Computed values

r2SCAN meta-GGA gives a regular Si-N bond near the interface of nitrided SiO2 on 4H-SiC(11-20) (0.8 Å into the 4H-SiC from interface 1, total charge 0, reaction: Si-N + H2 → Si-H + H-N) (remark: one path at one site in one model; not checked against measurements) an E_TS − E_IS of 2.07 eV, an activation energy for the reverse reaction, E_a,r of 0.92 eV and an energy change of the reaction (products minus reactants) of 1.15 eV.

HISS predicts that a Si dangling bond (backed by three O) near the interface of nitrided SiO2 on Si(110) (6.1 Å into the amorphous SiO2 from interface 1, total charge 0, reaction: Si• + H2 → Si-H + H) (remark: one path at one site in one model; the same calculation in HSE06 missed its lab check) has an E_TS − E_IS of 0.47 eV, an activation energy for the reverse reaction, E_a,r of 0.21 eV and an energy change of the reaction (products minus reactants) of 0.25 eV.

r2SCAN meta-GGA predicts that oxygen vacancy near the a-SiO2/a-InGaZnO4 interface (model 2) (1.8 Å into the amorphous SiO2 from interface 1, total charge 0, reaction: Si-Si + a free H atom → Si• + H-Si, or a bridge of H) (remark: one path at one site in one model; may include a change elsewhere in the stack; not checked against measurements) has an E_TS − E_IS of 0.06 eV, an activation energy for the reverse reaction, E_a,r of 2.60 eV and an energy change of the reaction (products minus reactants) of -2.54 eV.

r2SCAN meta-GGA gives V_O near the a-Al2O3/a-InGaZnO4 interface (2.4 Å into the amorphous InGaZnO4 from interface 1, total charge +1, reaction: H in the O vacancy → the vacancy + H on a nearby anion) (remark: one path at one site in one model; the reactants have a lower arrangement; not checked against measurements) an E_TS − E_IS of 1.20 eV.

RPBE gives a Si DB backed by three N atoms near the interface of Si3N4 with the polar faces of GaN (5.1 Å into the amorphous Si3N4 from interface 2, the N face, (000-1), of GaN against Si3N4, total charge 0, reaction: Si-H + HF → Si-F + H2) (remark: one path at one site in one model; not checked against measurements) an E_TS − E_IS of 1.58 eV, an activation energy for the reverse reaction, E_a,r of 0.57 eV and an energy change of the reaction (products minus reactants) of 1.00 eV.

r2SCAN meta-GGA predicts that a regular O atom near the interface of amorphous Al2O3 on amorphous InGa3Zn2O8 (0.8 Å into the amorphous InGa3Zn2O8 from interface 2, total charge +1, reaction: O-H → H on another O, sought towards the channel's middle) (remark: one path at one site in one model; an end point may not be fully relaxed; a higher saddle may be missing; the path dips below its start; the reactants have a lower arrangement; not checked against measurements) has an E_TS − E_IS of 0.21 eV.

r2SCAN meta-GGA predicts that a Si dangling bond (backed by two Si and one Ge, a centre of the Pb family) near the interface of SiO2 on Si0.75Ge0.25(001) strained to Si (0.9 Å into the Si0.75Ge0.25 from interface 1, total charge 0, reaction: Si-Cl + H2O → Si-OH + HCl) (remark: one path at one site in one model; not checked against measurements) has an E_TS − E_IS of 0.67 eV, an activation energy for the reverse reaction, E_a,r of 0.20 eV and an energy change of the reaction (products minus reactants) of 0.48 eV.

HISS predicts that an N dangling bond (backed by three Ga) near the interface of SiO2 on the polar faces of GaN (0.8 Å into the GaN from interface 2, the N face, (000-1), of GaN against SiO2, total charge 0, reaction: N-H → bare N + H on a nearby anion) (remark: one path at one site in one model; not checked against measurements) has an E_TS − E_IS of 1.56 eV, an activation energy for the reverse reaction, E_a,r of 0.20 eV and an energy change of the reaction (products minus reactants) of 1.36 eV.

HISS gives a regular O site near the interface of a-Al2O3 deposited on bixbyite In2O3(001) (5.2 Å into the amorphous Al2O3 from interface 1, total charge +1, reaction: among the atoms of O-H, a step that breaks Al-O, Al-O and O-H and forms In-O, Al-O, Al-O, Al-O and O-H) (remark: one path at one site in one model; a more direct path may be much lower; not checked against measurements) an E_TS − E_IS of 0.84 eV and an activation energy for the reverse reaction, E_a,r of 1.56 eV.

r²SCAN+rVV10 predicts that an O3≡Ge• dangling bond near the GeO2/Ge(001) interface (3.7 Å into the amorphous GeO2 from interface 2, total charge 0, reaction: Ge• + HCl → Ge-Cl + H) (remark: one path at one site in one model; the released atom ends up bonded, not free; an end point may not be fully relaxed; more than one step, with one saddle converged; the path dips below its start; not checked against measurements) has an E_TS − E_IS of 1.30 eV.

r²SCAN+rVV10 predicts that a Si dangling bond (backed by two Si and one O) near the interface of HfO2/SiO2 on Si(001) (0.5 Å into the Si from interface 4, the lower (001) face of Si against SiO2, total charge 0, reaction: among the atoms of Si-H + HF, a step that breaks Si-H, O-H and Hf-F and forms Si-F, Hf-H and H-H) (remark: one path at one site in one model; a more direct path may be much lower; the start differs between HSE06 and r2SCAN; not checked against measurements) has an E_TS − E_IS of 1.66 eV.

RPBE gives a Si dangling bond (backed by three C) near the interface of Al2O3 on 4H-SiC(0001) (0.9 Å into the 4H-SiC from interface 1, the Si face, (0001), of 4H-SiC against Al2O3, total charge 0, reaction: Si• + H2 → Si-H + H) (remark: one path at one site in one model; a doubtful saddle; no saddle lies above both ends; the H2 is bound to the site; the same calculation in HSE06 missed its lab check) an E_TS − E_IS of 0.32 eV.

r2SCAN meta-GGA predicts that an O vacancy near the interface of orthorhombic Hf0.5Zr0.5O2(100) on amorphous SiO2 (1.8 Å into the amorphous SiO2 from interface 1, total charge +1, reaction: Si-H-Si → Si-Si + H on a nearby anion) (remark: one path at one site in one model; not checked against measurements) has an E_TS − E_IS of 1.54 eV, an activation energy for the reverse reaction, E_a,r of 3.32 eV and an energy change of the reaction (products minus reactants) of -1.77 eV.

r2SCAN meta-GGA gives the •Si≡Si3 defect near the HfO2/Si(001) interface (0.6 Å into the Si from interface 1, the upper (001) face of Si against HfO2, total charge 0, reaction: Si-H → bare Si + H in a nearby bond) (remark: one path at one site in one model; the same calculation in HSE06 missed its lab check) an E_TS − E_IS of 2.29 eV.

r²SCAN+rVV10 predicts that an O vacancy near the interface of amorphous HfO2 on amorphous InGaZn4O7 (0.9 Å into the amorphous InGaZn4O7 from interface 2, total charge 0, reaction: the O vacancy + H2 → 2 H on its cations) (remark: one path at one site in one model; more than one step, with one saddle converged; not checked against measurements) has an E_TS − E_IS of 0.39 eV and an activation energy for the reverse reaction, E_a,r of 0.73 eV.

RPBE gives an AsGaIn≡As• centre near the interface of Al2O3 on As-terminated In0.5Ga0.5As(001) (1.4 Å into the In0.5Ga0.5As from interface 2, the lower As-terminated (001) face of In0.5Ga0.5As against Al2O3, total charge 0, reaction: among the atoms of As• + HCl, a step that breaks As-H and forms As-H) (remark: one path at one site in one model; a more direct path may be much lower; not checked against measurements) an E_TS − E_IS of 1.30 eV and an activation energy for the reverse reaction, E_a,r of 1.44 eV.

HSE06 hybrid DFT predicts that a near-interfacial O vacancy in the am-Al2O3/ZnO(11-20) heterostructure (2.3 Å into the ZnO from interface 1, total charge +1, reaction: H in the O vacancy → the vacancy + H on a nearby anion) (remark: one path at one site in one model; not checked against measurements) has an E_TS − E_IS of 1.60 eV.

HISS gives a gallium dangling bond back-bonded to three nitrogen atoms near the interface of Al2O3 with the (0001) surface of Al0.25Ga0.75N (0.9 Å into the Al0.25Ga0.75N from interface 1, the Ga face, (0001), of Al0.25Ga0.75N against Al2O3, total charge 0, reaction: Ga• + H2 → Ga-H + H) (remark: one path at one site in one model; not checked against measurements) an E_TS − E_IS of 0.68 eV.

HSE06 hybrid DFT gives a Si dangling bond (backed by three Si, a model of the Pb1 centre) near the interface of Si4O5N2/Si(001) (1.0 Å into the Si from interface 2, total charge -1, reaction: Si-H + H in a bond of the channel → bare Si + H2) (remark: one path at one site in one model; the bonds that change differ from those named; this method missed its lab check) an E_TS − E_IS of 1.41 eV, an activation energy for the reverse reaction, E_a,r of 0.52 eV and an energy change of the reaction (products minus reactants) of 0.90 eV.

HISS gives V_O near the a-HfO2/a-SiO2 interface (5.5 Å into the amorphous HfO2 from interface 1, total charge +2, reaction: H in the O vacancy + H on a nearby anion → the vacancy + H2) (remark: one path at one site in one model; not checked against measurements) an E_TS − E_IS of 1.17 eV.

RPBE predicts that a Si dangling bond (backed by two Ge and one O) near the interface of HfO2/SiO2 on Si0.75Ge0.25(001) strained to Si (0.4 Å into the Si0.75Ge0.25 from interface 4, the lower (001) face of Si0.75Ge0.25 against SiO2, total charge 0, reaction: Si-H + NH3 → Si-NH2 + H2) (remark: one path at one site in one model; not checked against measurements) has an E_TS − E_IS of 2.55 eV.

HSE06 hybrid DFT gives an undercoordinated Si atom with one dangling bond and one bond each to Ge, O and Si in the vicinity of the interface of SiO2 with strained Si0.5Ge0.5(001) lattice-matched to Si (0.7 Å into the Si0.5Ge0.5 from interface 2, total charge +1, reaction: among the atoms of Si-H + H in a bond of the channel, a step that breaks Si-H and Si-H and forms Si-Si and H-H) (remark: one path at one site in one model; a more direct path may be much lower; the H2 is bound to the site; this method missed its lab check) an E_TS − E_IS of 1.06 eV and an activation energy for the reverse reaction, E_a,r of 0.67 eV.

HSE06 hybrid DFT gives regular network O atom close to the interface of amorphous HfO2 on amorphous InGaZnO4 (3.3 Å into the amorphous HfO2 from interface 2, total charge +1, reaction: O-H → H on another O, sought towards the channel's middle) (remark: one path at one site in one model; the reactants have a lower arrangement; not checked against measurements) an E_TS − E_IS of 0.09 eV.

HISS gives V_O near the a-Al2O3/a-In3GaZn2O8 interface (6.6 Å into the amorphous In3GaZn2O8 from interface 2, total charge +2, reaction: H in the O vacancy + H on a nearby anion → the vacancy + H2) (remark: one path at one site in one model; not checked against measurements) an E_TS − E_IS of 1.50 eV, an activation energy for the reverse reaction, E_a,r of 0.17 eV and an energy change of the reaction (products minus reactants) of 1.33 eV.